First-principles data

β-cristobalite SiO₂ (No. 122), -2.4% equibiaxial strain in (100) by LDA -> elastic strain energy 5.030 meV atom⁻¹, mean biaxial stress (tension positive) -2.669 GPa